First-principles data

* A-La₂O₃, Sn_La center, charge -2, spin 1/2, about C1 symmetry, nucleus: La with 7 O at 2.32 to 2.81 Å, 4.03 Å from the atom with the most spin, mean of 2 alike: HSE06 (remark: this charge is never the stable one; the isotropic part lacks core polarization) smallest-magnitude principal value of the ¹³⁹La hyperfine tensor 14.1 MHz, lanthanum-139 principal hyperfine constant A2 (second largest in magnitude) 14.4 MHz, principal ¹³⁹La hyperfine coupling of largest magnitude 21.2 MHz
* monoclinic ZrO₂ in P2₁/c, No. 14, (Hᵢ–La_Zr) defect complex, charge -1, spin 1/2, about C1 symmetry, nucleus: La with 7 O at 2.26 to 2.46 Å, part of the defect, 3.61 Å from the atom with the most spin: HSE06 (remark: hardly checked against measurements for such a metal; this charge is never the stable one; the isotropic part lacks core polarization) smallest-magnitude principal value of the ¹³⁹La hyperfine tensor -2.86 MHz, lanthanum-139 principal hyperfine constant A2 (second largest in magnitude) -3.89 MHz, principal ¹³⁹La hyperfine coupling of largest magnitude -4.49 MHz